{"formula": "lanthanum yttrium lutetium oxide LaY2LuO6", "sg": "Cm, #8", "case": "biaxially strained by +1.5% in the (100) plane, cell otherwise fixed", "xc": "MACE-MPA-0 (machine-learned potential)", "energy relative to the unstrained cell [meV/atom]": 6.617, "mean in-plane stress, positive in tension [GPa]": 4.676}
{"formula": "ordered Ge0.5Si2.5N4", "sg": "Pm, #6", "case": "+1% equibiaxial strain in (001)", "xc": "MACE-MPA-0+D3(BJ) (machine-learned potential)", "energy relative to the unstrained cell [meV/atom]": 2.898, "mean in-plane stress, positive in tension [GPa]": 4.270}
{"formula": "In8Te3Se3S2", "sg": "P3m1, #156", "case": "strained +3% in shear between [1-100] and [0001]", "xc": "PBE+D3(BJ)", "energy relative to the unstrained cell [meV/atom]": 0.781, "shear stress [GPa]": 0.258}
{"formula": "Co-Pt-Cu compound CoPtCu6", "sg": "P-6m2, #187", "case": "+0.75% equibiaxial strain in (0001)", "xc": "EAM (force field)", "energy relative to the unstrained cell [meV/atom]": 1.214, "mean in-plane stress, positive in tension [GPa]": 2.169}
{"formula": "cubic KNbO3", "case": "uniaxial strain ε = -2.4% along [111]", "xc": "MACE-MPA-0 (machine-learned potential)", "energy relative to the unstrained cell [meV/atom]": 5.265, "uniaxial stress, positive in tension [GPa]": -5.237}
{"formula": "niobium molybdenum nitride NbMoN2", "sg": "P-3m1, #164", "case": "-3% equibiaxial strain in (0001)", "xc": "PET-MAD-S 1.6 (machine-learned potential)", "energy relative to the unstrained cell [meV/atom]": 33.47, "mean in-plane stress, positive in tension [GPa]": -17.19}
{"formula": "niobium antimonide Nb3Sb", "sg": "Pm-3n, #223", "case": "+1.6% equibiaxial strain in (001)", "xc": "SevenNet-l3i5 (machine-learned potential)", "energy relative to the unstrained cell [meV/atom]": 8.371, "mean in-plane stress, positive in tension [GPa]": 4.368}
{"formula": "ordered Hf0.25Ti0.75O2", "sg": "Cmmm, #65", "case": "-0.5% equibiaxial strain in (001)", "xc": "LDA", "energy relative to the unstrained cell [meV/atom]": 0.675, "mean in-plane stress, positive in tension [GPa]": -2.066}
{"formula": "WTi3O8", "sg": "P2/m", "case": "+2.25% shear strain between [010] and [001]", "xc": "vdW-DF-cx", "energy relative to the unstrained cell [meV/atom]": 1.851, "shear stress [GPa]": 2.476}
{"formula": "ordered Sn0.1Si0.4Ge0.5", "sg": "I-4m2, #119", "case": "biaxially strained by -3.6% in the (001) plane, cell otherwise fixed", "xc": "GFN1-xTB (tight binding)", "energy relative to the unstrained cell [meV/atom]": 35.97, "mean in-plane stress, positive in tension [GPa]": -7.272}
{"formula": "iron tin silicide Fe3SnSi", "sg": "R3m, #160", "case": "+2% equibiaxial strain in (0001)", "xc": "PET-OMat-S (machine-learned potential)", "energy relative to the unstrained cell [meV/atom]": 9.399, "mean in-plane stress, positive in tension [GPa]": 4.930}
{"formula": "ordered Mg0.5Zn0.5O", "sg": "P3m1, #156", "case": "uniaxial strain ε = -2% along [0001]", "xc": "rigid-ion Morse (force field)", "energy relative to the unstrained cell [meV/atom]": 0.899, "uniaxial stress, positive in tension [GPa]": -1.089}
{"formula": "Ga4NPAs2", "sg": "I-4, #82", "case": "biaxially strained by +2% in the (001) plane, cell otherwise fixed", "xc": "GFN1-xTB (tight binding)", "energy relative to the unstrained cell [meV/atom]": 7.282, "mean in-plane stress, positive in tension [GPa]": 2.765}
{"formula": "Ga3Al3As5Sb", "sg": "P3m1, #156", "case": "+1% equibiaxial strain in (0001)", "xc": "PET-OMat-S (machine-learned potential)", "energy relative to the unstrained cell [meV/atom]": 2.183, "mean in-plane stress, positive in tension [GPa]": 1.373}
{"formula": "K-Y-Ag compound KYAg8", "sg": "C2/m, #12", "case": "-4.5% equibiaxial strain in (001)", "xc": "MACE-MPA-0 (machine-learned potential)", "energy relative to the unstrained cell [meV/atom]": 12.19, "mean in-plane stress, positive in tension [GPa]": -1.563}
{"formula": "wurtzite BP", "case": "uniaxial strain ∥ [11-20]: +3%, transverse dimensions constant", "xc": "GFN1-xTB (tight binding)", "energy relative to the unstrained cell [meV/atom]": 11.43, "uniaxial stress, positive in tension [GPa]": 9.895}
{"formula": "cadmium silicide Cd7Si", "sg": "P4/mmm, #123", "case": "uniaxial strain ε = +1% along [001]", "xc": "r2SCAN", "remark": "doubtful: the k-mesh, or the interpolation on it, may be too coarse", "energy relative to the unstrained cell [meV/atom]": 0.313}
{"formula": "cadmium chloride CdCl2", "case": "freestanding sheet, +1% in-plane biaxial strain", "xc": "vdW-DF2", "energy relative to the unstrained cell [meV/atom]": 0.915, "mean in-plane stress, positive in tension [N/m]": 0.324}
{"formula": "4H-BaMnO3", "sg": "P6_3/mmc, #194", "case": "+1.5% equibiaxial strain in (11-20)", "xc": "PET-OMat-S (machine-learned potential)", "remark": "not the ground state", "energy relative to the unstrained cell [meV/atom]": 4.440, "mean in-plane stress, positive in tension [GPa]": 3.450}
{"formula": "HfTi3Si2Ge2", "sg": "Pm, #6", "case": "uniaxial strain ∥ [100]: -3.6%, transverse dimensions constant", "xc": "PET-OMAD-S (machine-learned potential)", "energy relative to the unstrained cell [meV/atom]": 19.05, "uniaxial stress, positive in tension [GPa]": -11.30}
{"formula": "L12-ordered NiPt3", "case": "-3.6% equibiaxial strain in (110)", "xc": "MEAM (force field)", "energy relative to the unstrained cell [meV/atom]": 39.43, "mean in-plane stress, positive in tension [GPa]": -12.32}
{"formula": "Ba2Sb2O5", "sg": "P21/c", "case": "+2% biaxial strain in the (001) plane", "xc": "PBE", "energy relative to the unstrained cell [meV/atom]": 5.168, "mean in-plane stress, positive in tension [GPa]": 2.309}
{"formula": "indium gallium aluminum arsenide InGa2AlAs4", "sg": "Pm, #6", "case": "uniaxial strain ε = +1.6% along [010]", "xc": "PET-MAD-S 1.6 (machine-learned potential)", "energy relative to the unstrained cell [meV/atom]": 1.854, "uniaxial stress, positive in tension [GPa]": 1.498}
{"formula": "tetragonal ZrO2", "case": "+1.5% equibiaxial strain in (001)", "xc": "MACE-MPA-0 (machine-learned potential)", "energy relative to the unstrained cell [meV/atom]": 8.107, "mean in-plane stress, positive in tension [GPa]": 7.241}
{"formula": "ordered Sn0.25Si0.75C", "sg": "P3m1, #156", "case": "biaxially strained by +3% in the (0001) plane, cell otherwise fixed", "xc": "vdW-DF-cx", "energy relative to the unstrained cell [meV/atom]": 31.47, "mean in-plane stress, positive in tension [GPa]": 13.02}
{"formula": "tantalum vanadium oxide Ta3VO10", "sg": "Amm2, #38", "case": "strained +1.5% in shear between [001] and [100]", "xc": "PBE", "energy relative to the unstrained cell [meV/atom]": -0.803, "shear stress [GPa]": -0.264}
{"formula": "Pt3Sb", "sg": "I4/mmm", "case": "+2.25% shear strain between [100] and [001]", "xc": "PBEsol", "energy relative to the unstrained cell [meV/atom]": 1.470, "shear stress [GPa]": 1.224}
{"formula": "rhodium telluride Rh3Te8", "sg": "R-3, #148", "case": "uniaxial strain ∥ [1-100]: -2.25%, transverse dimensions constant", "xc": "PBEsol", "remark": "doubtful", "energy relative to the unstrained cell [meV/atom]": 5.483}
{"formula": "gold lithium chloride AuLi5Cl6", "sg": "R3, #146", "case": "uniaxial strain ε = -1.2% along [0001]", "xc": "PBE", "energy relative to the unstrained cell [meV/atom]": 0.239, "uniaxial stress, positive in tension [GPa]": -0.232}
{"formula": "B20 CoSi", "case": "+3% equibiaxial strain in (001)", "xc": "GFN1-xTB (tight binding)", "energy relative to the unstrained cell [meV/atom]": 19.72, "mean in-plane stress, positive in tension [GPa]": 8.511}
{"formula": "Fe-Co-Ni compound Fe2CoNi", "sg": "P4/mmm, #123", "case": "uniaxial strain ε = -2.25% along [100]", "xc": "rev-vdW-DF2", "remark": "doubtful: it includes the strain energy of another functional's geometry", "energy relative to the unstrained cell [meV/atom]": 2.642}
{"formula": "Rb2NiTe2", "sg": "Immm", "case": "+2% uniaxial strain along [010], other dimensions held", "xc": "PBE", "energy relative to the unstrained cell [meV/atom]": 1.361, "uniaxial stress, positive in tension [GPa]": 0.617}